{"formula": "triclinic Hf2TiMo3N6", "sg": "No. 1", "case": "neutral V_{Hf} (site 2 of 2), 36-site supercell", "xc": "r²SCAN", "density of states within about 0.4 eV of the Fermi energy [states/eV per atom]": 0.354}
{"formula": "tetragonal Hf2Ge", "sg": "No. 140", "case": "Pd_{Ge}, dopant: Pd, 12.5%", "xc": "HSEsol", "density of states within about 0.4 eV of the Fermi energy [states/eV per atom]": 0.450}
{"formula": "tetragonal Pd12Au3Sb", "sg": "No. 123", "case": "neutral V_{Pd} (site 4 of 5), 32-site supercell", "xc": "GGA-PBEsol", "density of states within about 0.4 eV of the Fermi energy [states/eV per atom]": 1.075}
{"formula": "rhombohedral TiV2NiSi2", "sg": "No. 166", "case": "neutral v_{Ni}, 24-site supercell", "xc": "r²SCAN", "density of states within about 0.4 eV of the Fermi energy [states/eV per atom]": 0.928}
{"formula": "W5Mo7", "sg": "P2/m", "case": "neutral C interstitial, 24-atom cell", "xc": "vdW-DF-cx", "density of states within about 0.4 eV of the Fermi energy [states/eV per atom]": 0.627}
{"formula": "monoclinic In3NPSb", "sg": "No. 8", "case": "neutral V_{In} (site 6 of 6), 36-site supercell", "xc": "HSE06", "density of states within about 0.4 eV of the Fermi energy [states/eV per atom]": 0.173}
{"formula": "orthorhombic Sr5Pd2Ag", "sg": "No. 69", "xc": "r²SCAN", "density of states within about 0.4 eV of the Fermi energy [states/eV per atom]": 0.582}
{"formula": "orthorhombic HfZr6C2N5", "sg": "No. 44", "case": "O_{N} (site 4 of 5), substituted fraction x = 1/10", "xc": "HSEsol", "density of states within about 0.4 eV of the Fermi energy [states/eV per atom]": 0.223}
{"formula": "rhombohedral Ti2Pt3Zn2", "sg": "No. 166", "case": "Al_{Zn}, substituted fraction x = 1/8", "xc": "rev-vdW-DF2", "density of states within about 0.4 eV of the Fermi energy [states/eV per atom]": 0.583}
{"formula": "Zr6MnS2", "sg": "P31m", "case": "neutral S vacancy, 27-atom cell", "xc": "r²SCAN", "density of states within about 0.4 eV of the Fermi energy [states/eV per atom]": 0.782, "spin polarisation in the vicinity of the Fermi level [%]": 0.74, "maximum local spin moment [Bohr magnetons]": 1.933}
{"formula": "tetragonal NbIn", "sg": "No. 139", "case": "neutral N_{i}, 24-site supercell", "xc": "HSE06", "density of states within about 0.4 eV of the Fermi energy [states/eV per atom]": 0.406}
{"formula": "orthorhombic TaPd2", "sg": "No. 71", "case": "Sb_{Ta}, substituted fraction x = 1/9", "xc": "r²SCAN", "density of states within about 0.4 eV of the Fermi energy [states/eV per atom]": 0.556}
{"formula": "Sr2TiOsO6", "sg": "Fm-3m", "xc": "HSE03", "density of states within about 0.4 eV of the Fermi energy [states/eV per atom]": 0.452}
{"formula": "monoclinic Sc6O5", "sg": "No. 12", "xc": "GGA-PBEsol", "density of states within about 0.4 eV of the Fermi energy [states/eV per atom]": 0.459, "Voigt–Reuss–Hill shear modulus [GPa]": 92.80, "VRH Young's modulus [GPa]": 234.8, "max. Γ phonon freq. (computed cell) [cm^-1]": 480.2, "ν_VRH": 0.265, "polycrystalline P-wave velocity [km/s]": 8.065}
{"formula": "CaF2-type PtAl2", "case": "Ga_{Pt}, substituted fraction x = 1/16", "xc": "r²SCAN", "density of states within about 0.4 eV of the Fermi energy [states/eV per atom]": 0.353}
{"formula": "monteponite (CdO)", "case": "Lu_{Cd}, dopant: Lu, 6.25%", "xc": "r2SCAN+rVV10", "density of states within about 0.4 eV of the Fermi energy [states/eV per atom]": 0.038}
{"formula": "rhombohedral LaB2C", "sg": "No. 166", "xc": "SOGGA", "density of states within about 0.4 eV of the Fermi energy [states/eV per atom]": 0.299}
{"formula": "NaCl-type AmP", "case": "neutral V_{Am}, 32-site supercell", "xc": "r²SCAN", "density of states within about 0.4 eV of the Fermi energy [states/eV per atom]": 2.039, "spin polarisation in the vicinity of the Fermi level [%]": 87.60, "total spin magnetic moment of the cell [Bohr magnetons]": 87.29, "maximum local spin moment [Bohr magnetons]": 5.912}
{"formula": "orthorhombic LaCu2Sb2", "sg": "No. 67", "xc": "OFR2", "density of states within about 0.4 eV of the Fermi energy [states/eV per atom]": 0.296}
{"formula": "hexagonal MoSi2C3", "sg": "No. 186", "xc": "AM05", "density of states within about 0.4 eV of the Fermi energy [states/eV per atom]": 0.311}
{"formula": "LaPtAl", "sg": "Pnma", "xc": "r²SCAN", "density of states within about 0.4 eV of the Fermi energy [states/eV per atom]": 0.507}
{"formula": "Zr2Ni2P3", "sg": "P-1", "case": "Au substituting for Ni (site 1 of 2), 1 in 8", "xc": "HSE12s", "density of states within about 0.4 eV of the Fermi energy [states/eV per atom]": 0.295}
{"formula": "tetragonal Ru6CoCuAl8", "sg": "No. 123", "case": "neutral V_{Ru} (site 1 of 4), 32-site supercell", "xc": "GGA-PBEsol", "density of states within about 0.4 eV of the Fermi energy [states/eV per atom]": 0.603}
{"formula": "trigonal HfWC", "sg": "No. 157", "case": "neutral W_{i}, 27-site supercell", "xc": "HISS", "density of states within about 0.4 eV of the Fermi energy [states/eV per atom]": 0.321}